[DFT-r2SCAN] Sr4MgZn in P4/mmm, (101) surface, ending in Sr over Sr and MgZn: azimuthally averaged tensile surface stress = 0.1 N/m
[DFT-r2SCAN] Ta11Ru in Immm, no. 71, (100) face, outermost layer Ta11Ru, subsurface Ta11Ru: azimuthally averaged tensile surface stress = 3.0 N/m
[DFT-r2SCAN] Ti5NbBi2 in P-4m2, no. 115, (001) face, outermost layer a half layer of Ti, subsurface Bi: azimuthally averaged tensile surface stress = 1.9 N/m
[r2SCAN+rVV10] RbTmS2 in R-3m, (10-11) surface, ending in half a plane of Rb over S (remark: 4f levels left out): azimuthally averaged tensile surface stress = 0.5 N/m